RbIrGe (space group P4/nmm) by vdW-DF3-opt2 → net magnetization 0.0 μ_B/atom
Na7CdBC57 (space group P1) by r2SCAN meta-GGA → formation energy per atom 0.0 eV/atom
Zr2Ni2InSb (space group P-4m2) by r²SCAN+rVV10 → volume per atom 19 Å³ per atom
BaMg2Cd2 (space group I4/mmm), wavelength: 300, thickness: 10 by PBEsol, from the optical spectrum → Drude plasma energy ħω_p 5.26 eV